diamond (Fd-3m) with Ge on 3.12% of the C sites (5.5×10²¹ cm⁻³), periodic array of neutral dopants, at the undoped r2SCAN lattice, no spin-orbit coupling by TASK on r2SCAN geometries (remark: not checked against measurements) → dopant-induced energy shift of the lowest-lying state split from the valence-band edge -2.231 eV, share of the valence-band-edge spectral weight in the lowest split level 8 %, doping-induced shift of the second-lowest VBM-derived level 0.358 eV, spectral weight w of the second-lowest-lying state split from the VB edge 86 %
F-43m phase of AlAs with Si-for-As substitution at 6.25% of the As positions (doping level 1.4×10²¹ cm⁻³), periodic array of neutral dopants, at the undoped r2SCAN lattice, no spin-orbit coupling by HSE06 on r2SCAN geometries (remark: not checked against measurements) → dopant-induced energy shift of the lowest-lying state split from the valence-band edge -0.555 eV, share of the valence-band-edge spectral weight in the lowest split level 12 %, doping-induced shift of the second-lowest VBM-derived level 0.252 eV, spectral weight w of the second-lowest-lying state split from the VB edge 87 %
4H-SiC (P63mc) with Be on 2.78% of the Si sites (1.3×10²¹ cm⁻³), periodic array of neutral dopants, site beside 4 C (hexagonal), at the undoped r2SCAN lattice, site symmetry 3m, no spin-orbit coupling by TASK on r2SCAN geometries (remark: not checked against measurements; another form is close in energy, and other methods may prefer it) → doping-induced shift of the lowest level of the split valence band edge (minority spin) -0.252 eV, spectral weight of the lowest VBM-derived level (minority spin) 39 %, change in energy with doping of the next-to-lowest level split from the top of the valence band, for minority spin 0.374 eV, minority-spin spectral weight carried by the second-lowest level arising from the splitting of the valence band maximum (VBM) 60 %
Mn-doped SiGe (F-43m, 3.7×10²⁰ cm⁻³, 1.56% of Ge sites substituted), ordered alloy, periodic array of neutral dopants, at the undoped r2SCAN lattice, no spin-orbit coupling by DFT-r2SCAN (remark: not checked against measurements; its carriers are neither clearly free nor bound; the valence band edge is ill-defined) → change in energy with doping of the lowest level split from the top of the valence band, for majority spin -0.190 eV, spectral weight of the lowest level of the split valence band edge (majority spin) 63 %, shift of the second-lowest majority-spin VBM-derived level upon doping 0.524 eV, spectral weight of the second-lowest majority-spin level derived from the valence-band edge 35 %